DFT results

| Formula | Case | Theory | Remark | C_Q (e²qQ/h) of ¹¹⁵In [MHz] |
|---|---|---|---|---|
| amorphous In-Ga oxide (In:Ga = 2:1) | In atom (bonded to 6 O; 3.99 Å from the defect) at an O vacancy (charge +2; the missing O was bonded to 4 In; nearest metals In at 2.3 Å, In at 2.3 Å, In at 2.5 Å, In at 2.7 Å and Ga at 3.8 Å) | LAK on r2SCAN geometries | such values missed their lab check, which had only other elements; a learned potential made the glass | -74 |